Computed values

- MgCp2 adsorbed on bare In0.5Ga0.5As(110), undissociated, 0.69 molecules/nm²: r2SCAN+rVV10 (remark: partly dissociated, with a bond stretched by over 18%; the alloy is an ordered stand-in) net Bader charge on the adsorbate 0.20 e, vacuum level shift on adsorption -0.38 eV
- CHNH2(ads) on NiAl(100) with Al termination: rev-vdW-DF2 net Bader charge on the adsorbate -1.50 e, work function change on adsorption (one adsorbate per 1.0 nm²) -0.53 eV, highest harmonic wavenumber of the adsorbate 3315 cm-1